Within DFT-LDA, trigonal MnZnSe$_{2}$(11$\bar{2}$0) (No. 156) (t$_{film}$ = 4.0 Å) is found to have an electron affinity of 4.29 eV.

Within DFT (PBEsol), a Se dopant on a Cl site in a sheet of CdCl$_{2}$ (sublattice concentration 1/24) is found to have a net spin moment of the cell of 1 μB and a largest spin moment on one atom of 0.464 μB.

rock-salt InN was studied in PBEsol+D3(BJ) (remark: doubtful), where its density of states within about 0.4 eV of the Fermi level equals 0.043 states/eV per atom.

Within DFT (r2SCAN), a neutral Cu self-interstitial in orthorhombic ScCuOTe (No. 25) (relative to the pure elements, supercell of 32 atoms) (remark: doubtful: it includes the strain energy of another functional's geometry) is found to have a formation energy of 0.54 eV.

Neutral antisite Al on the Nb sublattice in tetragonal Ta$_{2}$Nb$_{2}$CuAgAl$_{10}$ (No. 139) (periodic cell with 32 atoms) was studied in DFT (PBE), where its mean outward shift of the defect site's first shell of neighbours equals 0.060 Å and its largest shift of a host atom equals 0.462 Å.

Within DFT (PBE), tetragonal CsKCl$_{2}$ (No. 123) is found to have a highest zone-centre vibration of the computed cell of 137.2 cm⁻¹ and an energy of mixing from KCl and CsCl in the Fm-3m structure of 36.91 meV/atom.

V substituting for Ti in pyrochlore La2Ti2O7 (Fd-3m) (1 in 8) was studied in DFT (PBEsol), where its substitution energy equals 2.62 eV.

orthorhombic TaNb$_{3}$N$_{4}$ (No. 25) was studied in PET-OMat-S (machine-learned potential), where its bulk modulus equals 324 GPa.